Crystal & Symmetry & System & Method & Cell volume per atom [Å3/atom] \\
\hline
triclinic Cu$_2$ZnSiS$_3$Te & P1 & - & DFT-PBEsol & 19.5 \\
tetragonal CdMoIr$_2$ & P4/mmm & - & TM & 15.5 \\
cubic Ba$_4$Pt & Pm-3m & +0.75% (001) biaxial strain & DFT-PBEsol & 48.9 \\
trigonal Pb$_3$Sn$_3$S$_2$Se$_4$ & P-3m1 & - & DFT-r2SCAN & 27.4 \\